Crystal, System, Method, Remark, "Reactive chemisorption energy, gas-phase reference (negative = exothermic) [eV]"
HBr adsorbed at the bare (001) face of monoclinic WO₃, "coverage 0.92 per nm², reacted: split into Br (on W) and H (on O), 1 Br-H bond opened", ωB97M-V//r2SCAN+rVV10, not checked against measurements; other products may be lower, -0.47
Ta(NtBu)(NEt2)3 adsorbed on bare Ti(0001), "coverage 0.64 per nm², reacted: split into TaC16H36N4 (on Ti) and 3 × H (on Ti), 4 C-H bonds opened and 1 Ta-H bond formed", r2SCAN+rVV10, this method missed its lab check; the slab's magnetism is unchecked; the slab's magnetism is probably much exaggerated; other products may be lower, -6.41
SiHCl₃ + bare rutile SnO₂(110) system, "coverage 0.78 per nm², reacted: split into SiCl3 (on O) and H (on O), 1 Si-H bond opened", r2SCAN+rVV10, "not checked against measurements; electrons probably enter the slab's conduction band, so it's sensitive to the cell and method; depends on the slab's thickness; other products may be lower", -3.36
SiH₂Cl₂ on clean β-Si₃N₄(101̄0), "coverage 0.76 per nm², reacted: split into SiH2Cl (on N) and Cl (on Si), 1 Si-Cl bond opened", ωB97M-V//r2SCAN+rVV10, not checked against measurements; other products may be lower, -4.37
HBr adsorbed on AlN(0001) with OH on 3/4 of the top Al atoms and H₂O on the remaining 1/4, "coverage 1.00 per nm², reacted: split into Br (unbound) and H (on O), 1 Br-H bond opened", r2SCAN+rVV10, "not checked against measurements; the slab has an unscreened polarization field; the surface is metastable, as it has a lower form; other products may be lower", -1.13
"Si2H6 adsorbed on hydroxylated wurtzite ZnO(0001), with 5.6 bridging OH per nm²", "coverage 0.92 per nm², reacted: split into 2 × SiH3 (on O), 1 Si-Si bond opened", RPBE-D3//r2SCAN+rVV10, "not checked against measurements; electrons probably enter the slab's conduction band, so it's sensitive to the cell and method; the slab has an unscreened polarization field; other products may be lower", -1.80
SiHCl₃ + bare rutile TiO₂(110) system, "coverage 0.87 per nm², reacted: split into SiHCl2 (on O and Ti) and Cl (on Ti), 1 Si-Cl bond opened", rev-vdW-DF2//r2SCAN+rVV10, not checked against measurements; depends on the slab's thickness; other products may be lower, -1.81
"SiH2(NEt2)2 adsorbed on fluorinated bixbyite In2O3(111), with 3.4 bridging F per nm²", "coverage 0.56 per nm², reacted: its Si on 1 O, rearranged, and in the adsorbate 1 Si-H bond opened and 1 N-H bond formed", RPBE-D3//r2SCAN+rVV10, "not checked against measurements; electrons probably enter the slab's conduction band, so it's sensitive to the cell and method; other products may be lower", -2.68
"NF3 adsorbed on hydroxylated β-Ga2O3(010), with 5.8 terminal OH and 5.8 bridging OH per nm²", "coverage 0.73 per nm², reacted: split into NOF (with O from the surface, unbound) and 2 × F (on Ga), 2 F-N bonds opened", ωB97M-V//r2SCAN+rVV10, not checked against measurements; other products may be lower, -4.37
"NH₂ adsorbed on InP(100)-(2×2), ending in P dimers with one H each", "coverage 0.72 per nm², reacted: NH3 (with H from the surface, unbound)", RPBE-D3//r2SCAN+rVV10, not checked against measurements; other products may be lower, -1.95
"N adatom on H-terminated Ge(110), each top Ge atom bearing one H", "coverage 0.74 per nm², reacted: NH2 (with H2 from the surface, on Ge)", RPBE-D3//r2SCAN+rVV10, not checked against measurements; other products may be lower, -5.00
SiMe2Cl2 adsorbed on bare monoclinic ZrO2(-111), "coverage 0.75 per nm², reacted: split into SiC2H6Cl (on O and Zr) and Cl (on Zr), 1 Si-Cl bond opened", r2SCAN+rVV10, not checked against measurements; other products may be lower, -2.79
O₃ adsorbed on Pt(111)-(2×2)-O with 0.25 ML O in fcc hollows, "coverage 0.94 per nm², reacted: split into O2 (on Pt) and O (on Pt), 1 O-O bond opened", rev-vdW-DF2, not checked against measurements; other products may be lower, -2.17
"Si(OEt)4 adsorbed on bare θ-TaN(0001), ending in Ta", "coverage 1.12 per nm², reacted: split into SiC6H15O3 (on Ta) and C2H5O (on Ta), 1 Si-O bond opened", r2SCAN+rVV10, "this method missed its lab check; the surface is metastable, as it has a lower form; other products may be lower", -5.00
HCOOH adsorbed on amorphous HfO2 with 6.7 F per nm², "coverage 0.84 per nm², reacted: split into CHO2 (on Hf) and H (on O), 1 O-H bond opened", RPBE-D3//r2SCAN+rVV10, "not checked against measurements; one small patch, and a learned potential made the glass; the surface is metastable, as it has a lower form; other products may be lower", -1.18
O₂(ads) on freestanding ML-MoSe₂, "coverage 0.66 per nm², reacted: split into O (on Mo) and SeO (with Se from the surface, unbound), 1 O-O bond opened", HSE06-D3//r2SCAN+rVV10, not checked against measurements; other products may be lower, -0.49